{"formula": "first intermediate in the aqueous cleavage of the Si-O bond of Si((CH2)3NH2)(OH)2-OSiH3 (a cluster model of a low-k film or a silane's monolayer) by HF with H3O⁺", "case": "3 further explicit waters, etchant at 1 mol/L, its parts already together, associative path; at this point: adduct", "xc": "B3LYP-D4/C-PCM", "Si–O(leaving group) distance [Å]": 1.788, "length of the new Si-F bond [Å]": 1.780, "angle between the newly formed bond and the leaving-group bond [°]": 174}
{"formula": "orthorhombic CaAu", "sg": "Cmcm, No. 63", "case": "r2SCAN structure, axes a < c < b", "xc": "HSE06", "⟨vF⟩ [×10⁵ m/s]": 8.20}
{"formula": "oxygen-doped wurtzite Al₀.₇₅Sc₀.₂₅N (6.25% of the anion sites) with 2.08% compensating cation vacancies", "case": "(0001) film at +2% biaxial strain, one quasi-random Al35Sc12N45O3 cell", "xc": "r2SCAN+rVV10", "mean Z*⊥(O), perpendicular to c [e]": -2.06, "mean Z*∥(O), parallel to c [e]": -2.89}
{"formula": "dissociation of adsorbed CCHCHC into adsorbed CHCHC and C on Si/Ti-terminated C54 TiSi₂(131) (a < b < c setting)", "xc": "harmonic transition-state theory on rev-vdW-DF2", "remark": "this method missed its lab check on barriers; the saddle has no imaginary mode on a rigid slab; the barrier may be too low, as DFT didn't follow the whole path", "log10(kf/s⁻¹) at 200 °C": -3.3, "log10(kf/s⁻¹) at 300 °C": -0.4, "log10(kf/s⁻¹) at 400 °C": 1.6}
{"formula": "the gas-phase dissociation IrF2(OH)⁺ → IrF2 + OH⁺", "xc": "ωB97M-V//ωB97X-D3(BJ)", "remark": "not checked against measurements", "dissociation energy at 0 K [eV]": 5.53}
{"formula": "beryllium–carbon neutral-atom pair in isolation", "case": "lowest electronic state found, relative to the separate atoms", "xc": "scalar-relativistic r2SCAN", "remark": "not checked against measurements", "interatomic potential at 0.05 Å [eV]": 5143.9, "interatomic potential at 0.07 Å [eV]": 3317.6, "interatomic potential at 0.1 Å [eV]": 2023.4, "interatomic potential at 0.125 Å [eV]": 1455.0, "interatomic potential at 0.15 Å [eV]": 1092.2, "interatomic potential at 0.2 Å [eV]": 662.0}
{"formula": "monoclinic HfO2", "sg": "P21/c", "case": "interstitial N, charge +1", "xc": "r2SCAN", "avg. Bader charge (2 O sites, 1.5 Å from defect center) [e]": -0.95, "net atomic charge from Bader analysis for one Hf atom 2.2 Å from the center of the defect [e]": 2.58, "net atomic charge from Bader analysis for one O atom 2.4 Å from the center of the defect [e]": -1.26, "net atomic charge from Bader analysis for one Hf atom 2.4 Å from the center of the defect [e]": 2.66, "net atomic charge from Bader analysis for one O atom 2.5 Å from the center of the defect [e]": -1.28, "net atomic charge from Bader analysis for one O atom 2.7 Å from the center of the defect [e]": -1.34}
{"formula": "an extra Mo atom in amorphous Al2O3", "case": "charge +3, mean over cells", "xc": "PBEsol on r2SCAN geometries", "remark": "not checked against measurements; a learned potential made the glass; a lower path may be missing", "migration barrier over 10 Å from the lowest-energy site [eV]": 4.53}